SnCu₃ (P6₃/mmc, no. 194), (0001) surface, 4.3 Å film
functional: DFT (PBEsol)
workfunction: 4.49 eV

ω-WB₂
functional: SCAN
DOS near E_F (about ±0.4 eV): 0.256 states/eV per atom

Co₃Ge₂ (P6̄m2, no. 187)
functional: r2SCAN+rVV10
net magnetic moment μ: 0.61 μ_B/atom

ThS (Fm-3m), (110) surface, 6.0 Å film
functional: r2SCAN meta-GGA
surface formation energy: 1.28 J/m^2

ordered Sn₀.₅Si₀.₅O₂ (C2, no. 5)
functional: DFT (PBEsol)
cell volume per atom: 17.8 A^3/atom

YNbO4 (P2/c)
functional: MACE-MPA-0 (machine-learned potential)
lowest q = 0 optical phonon frequency ν_opt (minus sign if imaginary): 128.4 1/cm

InSb, film, in (100) orientation,, about 12 Å thick, with As for the outermost Sb
functional: RPBE
workfunction: 4.07 eV

arsenopyrite-type RuSbTe, (001) surface, 9.1 Å film
functional: DFT (PBEsol)
⟨d_NN⟩: 2.526 Å
height difference between the highest and lowest nuclei in the film: 7.012 Å
smallest interatomic separation: 2.479 Å